Computed values

Formula & Space group & Case & Theory & Remark & Substitution energy [eV] \\
\hline
CrV$_{3}$ & P4/mmm, no. 123 & substitutional Mn impurity at the Cr site (Mn$_\text{Cr}$), 1-in-8 replacement & r2SCAN meta-GGA & - & -0.50 \\
Mg2ZrTiN4 & P2/m & Si substituting for N (next to 3 Mg, 1 Ti and 2 Zr), 1 in 16 & DFT-LDA & doubtful: it includes the strain energy of another functional's geometry & 7.39 \\
niobium(V) oxide & P$\bar{1}$, no. 2 & substitutional Sn impurity at the Nb site (Sn$_\text{Nb}$), 1-in-8 replacement & DFT-LDA & doubtful: it includes the strain energy of another functional's geometry & 6.81 \\
L12 TiIr3 & Pm-3m & In substituting for Ti, 1 in 8 & DFT (PBEsol) & - & 3.33 \\
Zn$_{3}$CdSe$_{2}$Te$_{2}$ & Amm2, no. 38 & substitutional As impurity at the Te site (As$_\text{Te}$) (next to 2 Cd and 2 Zn), 1-in-8 replacement & HSE06 hybrid DFT & - & 1.58 \\
SrHOI & P63mc & S substituting for I, 1 in 8 & MACE-MPA-0 (machine-learned potential) & - & 1.57 \\
Au$_{2}$MgCaBa & I$\bar{4}$m2, no. 119 & substitutional Zn impurity at the Mg site (Zn$_\text{Mg}$), 1-in-5 replacement & HSE06 hybrid DFT & - & 0.13 \\
BaRu4Sb12 & Im-3 & Co substituting for Ru, 1 in 8 & r2SCAN meta-GGA & - & 0.27 \\
W$_{3}$Ta$_{2}$ & P4/mmm, no. 123 & substitutional Ti impurity at the W site (Ti$_\text{W}$) (site 3 of 4), 1-in-24 replacement & r2SCAN meta-GGA & - & 0.18 \\
Pd5CuIn2 & Pbam & Pt substituting for Cu, 1 in 4 & DFT (PBEsol) & - & 0.15 \\
La2CuSi2 & C2/m & Ga substituting for Si (3-fold site), 1 in 12 & r2SCAN meta-GGA & - & 0.41 \\
Zn$_{4}$Hg$_{2}$SeTe$_{5}$ & Cm, no. 8 & substitutional Cd impurity at the Hg site (Cd$_\text{Hg}$) (next to 2 Se and 2 Te), 1-in-6 replacement & r2SCAN meta-GGA & - & -0.87 \\
Sn$_{2}$Cd$_{2}$PSb$_{3}$ & C2, no. 5 & substitutional Pb impurity at the Sn site (Pb$_\text{Sn}$), 1-in-8 replacement & HSE06 hybrid DFT & doubtful: it includes the strain energy of another functional's geometry & 0.56 \\
Al$_{3}$In$_{5}$As$_{2}$Sb$_{6}$ & Pm, no. 6 & substitutional Se impurity at the Sb site (Se$_\text{Sb}$) (site 1 of 6), 1-in-12 replacement & DFT (PBEsol) & doubtful & -0.37 \\
Al$_{3}$Cu$_{2}$ & P$\bar{3}$m1, no. 164 & substitutional Zn impurity at the Al site (Zn$_\text{Al}$) (6-fold site), 1-in-18 replacement & r2SCAN meta-GGA & - & -0.10 \\
PtBr2I2 & C2/m & S substituting for Br, 1 in 10 & r2SCAN+D3(BJ) & - & 1.72 \\
SnThRb$_{2}$S$_{4}$ & P2/m, no. 10 & substitutional Na impurity at the Rb site (Na$_\text{Rb}$) (site 2 of 2), 1-in-8 replacement & PET-OMat-S (machine-learned potential) & - & 0.51 \\
Nb$_{3}$Si$_{2}$ & P4/mbm, no. 127 & substitutional Sr impurity at the Nb site (Sr$_\text{Nb}$) (6-fold site), 1-in-18 replacement & HSE06 hybrid DFT & - & 3.62 \\
Ti4O5 & I4/m & H substituting for O (4-fold site), 1 in 20 & DFT (PBEsol) & - & 5.33 \\
CoCeSi$_{2}$ & Cmcm, no. 63 & substitutional Ge impurity at the Si site (Ge$_\text{Si}$) (3-fold site), 1-in-16 replacement & SOGGA & - & 0.17 \\
Rh$_{6}$LaGe$_{3}$As & P$\bar{6}$m2, no. 187 & substitutional Pb impurity at the Ge site (Pb$_\text{Ge}$), 1-in-9 replacement & DFT (PBEsol) & - & 1.97 \\
SnZnAgZr & Pmmm, no. 47 & substitutional Ge impurity at the Sn site (Ge$_\text{Sn}$), 1-in-8 replacement & BEEF-vdW & doubtful: it includes the strain energy of another functional's geometry & -0.09 \\
Ba2Nb5O9 & P4/mmm & Rb substituting for Ba, 1 in 4 & mBEEF & doubtful: it includes the strain energy of another functional's geometry & 1.84 \\
Fr2AgBiI6 & Fm-3m, cubic & Pb_Bi, 1 in 4 & optB88-vdW & doubtful: it includes the strain energy of another functional's geometry & -0.09 \\